DFT results

Within GGA-PBEsol, Fe replacing Pt in Pt2Si (diplatinum silicide) (I4/mmm, no. 139) (1 in every 16 substituted) is found to have a substitution energy of 0.60 eV. Within GGA-PBEsol, Y2HfB6 (R-3m, no. 166) is found to have an energy of formation of -0.75 eV/atom. Within GGA-PBEsol, a (100) slab of Ru3Pt (Imm2, no. 44) (5.4 Å thin film) is found to have a work function of 4.84 eV. Within GGA-PBEsol, V4Fe4BiAs3 (P-43m, no. 215) (remark: doubtful: the gap is so narrow that the bands may be inverted) is found to have a mean electron mass of 0.56 m_e. In3Ga3P5As (Cm, no. 8) was studied in MACE-MPA-0 (machine-learned potential), where its energy of formation equals -0.30 eV/atom. A (010) slab of ordered Ta0.5Nb0.5As0.5P0.5 (Imm2, no. 44) (6.8 Å thin film) was studied in GGA-PBE, where its work function equals 4.70 eV. Within PBE+D3(BJ), InGaSSe (R3m) is found to have a mean electron mass of 0.12 m_e. Within PET-OMat-S (machine-learned potential), PdNiBi2 (P-3m1, no. 164) is found to have a lowest optical phonon at the zone centre (negative if imaginary) of 86.43 cm⁻¹. MgCdZnO3 (Cm) was studied in HSE, where its calculated widest gap near the Fermi level equals 2.317 eV and its calculated gap between filled and empty levels equals 2.317 eV. Within HSE03, CdZn2O3 (R3, no. 146) is found to have a calculated widest gap near the Fermi level of 1.529 eV and a calculated gap between filled and empty levels of 1.529 eV. Cl replacing S in zinc-blende ZnS (1 in every 16 substituted) was studied in GGA-PBEsol, where its lattice constant a equals 5.402 Å, its mean distance from the doped site to its 4 nearest neighbours equals 2.542 Å and its change in volume per atom equals 2.485 %. As replacing S (site 3 of 7) in ordered MoS1.75Se0.25 (P3m1, no. 156) (As doping level: 14.3%) was studied in r2SCAN+D3(BJ) (remark: doubtful), where its net spin moment of the cell equals 0.420 μB and its largest spin moment on one atom equals 0.254 μB.